Calculated properties

According to SCAN, CdMnSSe (space group Cm) (-1.5% (001) biaxial strain) has a net spin moment of 1.25 μB per atom. At the DFT-r2SCAN level, MnFe$_2$Pd$_4$Pt$_5$ (space group Pmm2) (+1% uniaxial strain parallel to [010]) shows a net spin moment of 1.16 μB per atom. At the RPBE level, Ti$_4$FeIr$_2$Ni (space group R-3m) shows a net spin moment of 0.05 μB per atom. According to DFT-r2SCAN, MnIrPt4Al2 (space group R-3m) has a net spin moment of 0.54 μB per atom. According to DFT-PBEsol, CuSnO$_3$ (space group R32) (pressure: 5 GPa) has a net spin moment of 0.20 μB per atom. According to DFT-PBEsol, AgNi (space group P4/mmm) (+1.2% uniaxial strain parallel to [001]) has a net spin moment of 0.14 μB per atom. At the DFT (LDA) level, RbFeF$_4$ (space group P4/mmm) shows a net spin moment of 0.00 μB per atom. According to DFT-PBEsol, Fe$_3$Ni$_2$ (space group C2/m) has a net spin moment of 1.75 μB per atom. When Fe0.6Ni0.4 (alloy, Fm-3m) is measured, the saturation moment per atom is 1.82 μB. At the DFT-PBEsol level, K$_4$PtNi (space group R-3m) (-1% uniaxial strain parallel to [1-100]) shows a net spin moment of 0.01 μB per atom. At the DFT-PBE level, MnCoP (space group P-62m) (ε$_{biax}$ = +2.4% in the (0001) plane, all other strains zero) shows a net spin moment of 1.03 μB per atom. Measurements on unstrained MnCoP (Pnma) find a saturation moment per atom of 1 μB (approximate). At the WC level, NiHgF$_3$ (space group Pm-3m) shows a net spin moment of 0.41 μB per atom. At the DFT-PBEsol level, CrTaN$_2$ (space group R-3m) shows a net spin moment of 0.43 μB per atom.